Formula; Symmetry; System; Functional; Volume [Å3/atom]
Cl2OS; P2_1/c; at 1 GPa; PET-OMat-S+D3(BJ) (machine-learned potential); 21.7
PdAuSb2 (palladium gold antimonide); P-3m1; at 4 GPa; mBEEF; 20.7